crystal & space group & experiment & functional & remark & net magnetization [μB per atom] \\
\hline
Pb₂HgSb₂ & No. 139 & - & r2SCAN+rVV10 & - & 0.00 \\
VHfP & No. 189 & - & r²SCAN & - & 0.44 \\
Tb4TeS3 & P63/mmc & - & r2SCAN+rVV10 & 4f moments left out & 0.00 \\
InZn₂AgTe₄ & No. 121 & - & HSE & - & 0.00 \\
Rh₂NpLi & No. 225 & - & r²SCAN & - & 0.90 \\
SbTeSe₃ & No. 11 & - & r2SCAN+rVV10 & - & 0.00 \\
FeY₂C₂ & No. 12 & - & r²SCAN & - & 0.00 \\
In₇Ca & No. 225 & - & r²SCAN & - & 0.00 \\
V₃Cd₂BaKO₁₁ & No. 14 & - & r2SCAN+U & - & 0.00 \\
Ga₂Mg₂Se₅ & No. 164 & - & rev-vdW-DF2 & - & 0.00 \\
Pt₄Ce₃ & No. 148 & - & r²SCAN & the magnetic order is undecided & 0.41 \\
Ga₂Se₅ & No. 15 & - & HSE06+D3 & - & 0.00 \\
Ni₃S₄ & No. 227 & - & r²SCAN & - & 0.04 \\
Pr₂PbSe₄ & No. 122 & - & r2SCAN+rVV10 & 4f moments left out & 0.00 \\
Fe₄TaHf₃ & No. 123 & - & OFR2 & - & 0.00 \\
Al₂Cu₄Mg₃ & No. 12 & - & r²SCAN & - & 0.00 \\
RbCOF₃ & No. 14 & - & HSE06+D3 & - & 0.00 \\
MnLaCaSbO₆ & No. 7 & - & r²SCAN & - & 0.00 \\
GeSb₃Se₆ & No. 146 & - & vdW-DF-cx & - & 0.00 \\
Rh₂BaSi₉ & No. 15 & - & HSE & - & 0.00 \\
Hf7TiO16 & P-1 & - & r²SCAN & - & 0.00 \\
MnFe₂Si & No. 216 & MnFe2Si (L2_1, Fm-3m): saturation moment per atom 0.583 μB & r²SCAN & - & 2.00 \\
In₃Tm₂ & No. 83 & - & r²SCAN & 4f moments left out & 0.00 \\
Ba5Si8O21 & C2/c & - & r2SCAN0 & - & 0.00 \\